{"formula": "Sr3Re2O9", "sg": "R-3m, #166", "xc": "r2SCAN meta-GGA", "wavelength at the reflectance minimum [nm]": 650, "R_min at the reflectivity dip [%]": 0.0}
{"formula": "Mg3NiAl3Si2", "sg": "P-62m, #189", "xc": "r2SCAN meta-GGA", "perceptual lightness L*": 82, "CIELAB a*": 6, "yellowness (b*)": 1, "C* value in CIELAB color space": 6}
{"formula": "TiRuRhGa", "sg": "F-43m", "xc": "r2SCAN meta-GGA", "modulus of elasticity in shear [GPa]": 122, "Young's modulus of elasticity [GPa]": 312, "Poisson ratio (ν)": 0.27, "ρ [g/cm³]": 9.63, "B [GPa]": 230, "universal elastic anisotropy (AU)": 0.00}
{"formula": "Y2Ir3Al", "sg": "R-3m, #166", "xc": "r2SCAN meta-GGA", "remark": "metallic, and in good metals electrons carry most of the heat", "bulk/shear modulus ratio": 2.49, "longitudinal sound velocity [km s⁻¹]": 4.66, "transverse wave speed cT [km s⁻¹]": 2.39, "mean acoustic wave velocity [km s⁻¹]": 2.67, "characteristic Debye temperature Θ [K]": 305, "κ_min [W/m-K]": 0.77}
{"formula": "Sr2RhIr", "sg": "Amm2, #38", "xc": "r2SCAN meta-GGA", "Sr-4d N(EF) per eV per Sr atom": 0.22, "Rh-4d N(EF) per eV per Rh atom": 0.55, "Ir-5d N(EF) per eV per Ir atom": 0.55}
{"formula": "Nb6MoCr", "sg": "I4/mmm, #139", "xc": "r2SCAN meta-GGA", "perceptual lightness L*": 81, "CIELAB a*": 0.00, "yellowness (b*)": 1, "C* value in CIELAB color space": 1}
{"formula": "Na3Ca3IO8", "sg": "R-3m, #166", "xc": "r2SCAN shifted to the HSE06 gap", "refractive index extrapolated to infinite wavelength": 1.70, "ε_inf": 2.88, "real part of the complex refractive index at 589 nm": 1.73, "long-wavelength Δn": 0.037, "birefringence Δn at 589 nm": 0.035, "direct optical absorption onset E_onset at 1 μm⁻¹ [eV]": 2.73}
{"formula": "CsCaPSe4", "sg": "P21/m, #11", "xc": "r2SCAN+rVV10", "average volume of cesium atoms by Bader partitioning [Å3]": 38.8, "average volume of calcium atoms by Bader partitioning [Å3]": 14.4, "average volume of phosphorus atoms by Bader partitioning [Å3]": 14.3, "average volume of selenium atoms by Bader partitioning [Å3]": 36.1}
{"formula": "BaPt2Ga4", "sg": "Immm, #71", "xc": "r2SCAN meta-GGA", "spectral reflectance R(λ) at 450 nm [%]": 42, "spectral reflectance R(λ) at 550 nm [%]": 55, "spectral reflectance R(λ) at 633 nm [%]": 64, "spectral reflectance R(λ) at 650 nm [%]": 65}
{"formula": "Ca3NiPt8", "sg": "R-3m, #166", "xc": "r2SCAN meta-GGA", "computed VBM–CBM gap [eV]": 0.00}
{"formula": "LaIrGa6", "sg": "P4/mmm, #123", "xc": "r2SCAN meta-GGA", "mean net atomic charge of La from Bader analysis [e]": 1.46, "mean net atomic charge of Ir from Bader analysis [e]": -1.42, "mean net atomic charge of Ga from Bader analysis [e]": -0.01}
{"formula": "TlBe2VF8", "sg": "R-3, #148", "xc": "r2SCAN+U", "number of 6s electrons per thallium atom in filled states": 1.9, "normalized first moment of the occupied Tl 6s projected density of states about the VBM [eV]": -2.29, "number of 6p electrons per thallium atom in filled states": 0.3, "normalized first moment of the occupied Tl 6p projected density of states about the VBM [eV]": -3.55, "number of 3d electrons per vanadium atom in filled states": 2.9, "normalized first moment of the occupied V 3d projected density of states about the VBM [eV]": -2.20}
{"formula": "Ni2PtAu", "sg": "P4/mmm", "xc": "r2SCAN meta-GGA", "volume [Å3/atom]": 13.6}
{"formula": "Ba3Ir4Si16", "sg": "I4/mmm", "xc": "r2SCAN meta-GGA", "real relative permittivity (n² − k²) at 633 nm": -1.2, "ε″(633 nm)": 14}
{"formula": "InCrBr4", "sg": "Cccm", "xc": "r2SCAN+U+rVV10", "magnetic polarization J [T]": 0.26, "Fermi-level spin polarization [%]": -12}
{"formula": "La2In8Sn", "sg": "P4/mmm, #123", "xc": "r2SCAN meta-GGA", "interband part of Im ε(ω) at a photon energy of 0.5 eV": 119, "interband part of Im ε(ω) at a photon energy of 0.75 eV": 73, "interband part of Im ε(ω) at a photon energy of 1 eV": 54, "interband part of Im ε(ω) at a photon energy of 1.25 eV": 48, "interband part of Im ε(ω) at a photon energy of 1.5 eV": 35, "interband part of Im ε(ω) at a photon energy of 2 eV": 23}